Simulation summary

Within hybrid DFT (HSE06), MgN3Zr2 (Pnma) is found to have a density of states within about 0.4 eV of the Fermi energy of 0.143 states/eV per atom.

Mg substituting for Mn in Mn2Ti (Fd-3m) (1 in 16) was studied in r²SCAN+rVV10 (remark: doubtful), where its density of states within about 0.4 eV of the Fermi energy equals 0.742 states/eV per atom, its spin polarization near the Fermi level equals -0.84 %, its net μ_spin per cell equals 17.91 μB and its maximum local spin moment equals 3.057 μB.

Within DFT (r2SCAN), a neutral Ga monovacancy in Ga2NTi3 (P4_132) (24-atom cell) is found to have a density of states within about 0.4 eV of the Fermi energy of 0.798 states/eV per atom.

Within hybrid DFT (HSE06), Al3GaMn4Nb4Ni4 (P-43m) is found to have a density of states within about 0.4 eV of the Fermi energy of 0.531 states/eV per atom.

A neutral Ba vacancy in Ba2SrInO (P4/mmm) (40-atom cell) was studied in MVS, where its density of states within about 0.4 eV of the Fermi energy equals 0.572 states/eV per atom.

Within DFT (r2SCAN), Au2Ba5Rh (Pbam) is found to have a density of states within about 0.4 eV of the Fermi energy of 0.683 states/eV per atom.

Within DFT-PBEsol, Ge2LaPd5 (C2/m) is found to have a density of states within about 0.4 eV of the Fermi energy of 0.469 states/eV per atom.

Within DFT (LDA), Mn2CoGe (P4/mmm) is found to have a density of states within about 0.4 eV of the Fermi energy of 1.113 states/eV per atom, a spin polarization near the Fermi level of 1.59 % and a maximum local spin moment of 2.025 μB.

A neutral Ni monovacancy in Al8CaNi4 (C2/m) (26-atom cell) was studied in DFT (LDA), where its density of states within about 0.4 eV of the Fermi energy equals 0.363 states/eV per atom.

Within DFT-PBEsol, Co substituting for Fe in FeZn6 (Fm-3m) (1 in 4) is found to have a density of states within about 0.4 eV of the Fermi energy of 0.360 states/eV per atom, a spin polarization near the Fermi level of 1.04 %, a net μ_spin per cell of 4.72 μB and a maximum local spin moment of 1.499 μB.

Au3Al2 (Pnma) was studied in DFT (r2SCAN), where its density of states within about 0.4 eV of the Fermi energy equals 0.218 states/eV per atom.

Within DFT-PBEsol, a neutral O interstitial in MnAu2Al (P63/mmc) (32-atom cell) is found to have a density of states within about 0.4 eV of the Fermi energy of 0.344 states/eV per atom, a spin polarization near the Fermi level of -7.05 % and a maximum local spin moment of 4.058 μB.

Within OFR2, Ga substituting for Ge in Ge2Ru2Sc (I4/mmm) (10% Ga) is found to have a density of states within about 0.4 eV of the Fermi energy of 0.566 states/eV per atom.

Within DFT-PBEsol, a neutral Ti-on-W antisite (next to 8 W) in TiW3 (Fm-3m) (32-atom cell) is found to have a density of states within about 0.4 eV of the Fermi energy of 0.894 states/eV per atom.

Fe3NiPd4 (C2/m) was studied in r²SCAN+rVV10, where its density of states within about 0.4 eV of the Fermi energy equals 0.645 states/eV per atom, its spin polarization near the Fermi level equals -61.25 % and its maximum local spin moment equals 3.481 μB.

Within HSE12, Bi16HfIn15 (I-4m2) is found to have a density of states within about 0.4 eV of the Fermi energy of 0.273 states/eV per atom.

Within DFT-PBEsol, Au substituting for Zn in Ti3WZn2 (P4/mmm) (1 in 8) is found to have a density of states within about 0.4 eV of the Fermi energy of 0.881 states/eV per atom.

Within DFT-PBEsol, Cu4La2MgSi3 (P-4m2) is found to have a density of states within about 0.4 eV of the Fermi energy of 0.440 states/eV per atom.

YSc2Pd4In (R-3m) was studied in PBEsol+SOC, where its density of states within about 0.4 eV of the Fermi energy equals 0.592 states/eV per atom.

Li substituting for Au in AuCu3 (Pmmm) (1 in 8) was studied in DFT (LDA), where its density of states within about 0.4 eV of the Fermi energy equals 0.267 states/eV per atom.

Bi substituting for Se (site 4 of 7) in Ta2Mo2SSe7 (Pm) (1 in 14) was studied in HSE06+D3(BJ), where its density of states within about 0.4 eV of the Fermi energy equals 0.310 states/eV per atom.

Within DFT (r2SCAN), a neutral interstitial O atom in PtRh4Ru5 (Pm) (40-atom cell) is found to have a density of states within about 0.4 eV of the Fermi energy of 1.137 states/eV per atom.

Ir substituting for Pt (6-fold site) in Ga4Pt13Y6 (Im-3m) (1 in 26) was studied in DFT (r2SCAN), where its density of states within about 0.4 eV of the Fermi energy equals 0.319 states/eV per atom.

A neutral Ge-on-Sc antisite (next to 6 Ga and 1 Ge) in Ga3GeSc4 (Pmm2) (32-atom cell) was studied in hybrid DFT (HSE06), where its density of states within about 0.4 eV of the Fermi energy equals 0.509 states/eV per atom.

A neutral Cu-on-Al antisite (next to 12 Al) in Al7Cu (P1) (32-atom cell) was studied in DFT (LDA), where its density of states within about 0.4 eV of the Fermi energy equals 0.339 states/eV per atom.

Al substituting for vanadium in Pt3V (Pm-3m) (1 in 8) was studied in DFT (r2SCAN), where its density of states within about 0.4 eV of the Fermi energy equals 0.824 states/eV per atom, its spin polarization near the Fermi level equals 57.27 %, its net μ_spin per cell equals 8.603 μB and its maximum local spin moment equals 1.738 μB.

Within HSEsol, a neutral Ta monovacancy (next to 12 Ta and 2 Zn) in Ta8Zn (I4/mmm) (27-atom cell) is found to have a density of states within about 0.4 eV of the Fermi energy of 0.829 states/eV per atom.

In substituting for Ti (15-fold site) in Mn5Si3-type pentatitanium trisilicide (1 in 20) was studied in DFT (r2SCAN), where its density of states within about 0.4 eV of the Fermi energy equals 0.656 states/eV per atom.

Within WC, Al3PtW2 (R-3m) is found to have a density of states within about 0.4 eV of the Fermi energy of 0.403 states/eV per atom.

A neutral interstitial C atom in Pt6SbZn (P4/mmm) (32-atom cell) was studied in hybrid DFT (HSE06), where its density of states within about 0.4 eV of the Fermi energy equals 0.282 states/eV per atom.

The neutral In self-interstitial in HfInZr6 (P4/mmm) (32-atom cell) was studied in DFT-PBEsol, where its density of states within about 0.4 eV of the Fermi energy equals 1.139 states/eV per atom.

Within vdW-DF3-opt1, Cd substituting for Zn in CaRhZn (C2/m) (1 in 12) is found to have a density of states within about 0.4 eV of the Fermi energy of 0.568 states/eV per atom.